According to r2SCAN+rVV10, the reaction Mo(PhEt)2 → Mo(PhEt)* + PhEt (Mo(PhEt)2 = bis(ethylbenzene)molybdenum) on chlorinated monoclinic HfO2(-111), with 2.3 terminal Cl and 6.9 bridging Cl per nm² (1.31 nm² cell) (remark: includes the strain of a crowded layer) has a Mo-Cl distance of the bond formed in the reaction, in the product geometry of 2.48 Å.